Calculated properties

| formula | space group | theory | remark | magnetic moment [μB/atom] |
|---|---|---|---|---|
| strontium iron oxide (Sr$_{12}$Fe$_{14}$O$_{33}$) | I-4, tetragonal | r2SCAN+U | - | 0.17 |
| kagome-staircase V$_{2}$Ni$_{3}$O$_{8}$ | - | r2SCAN+U | the magnetic order is undecided | 0.15 |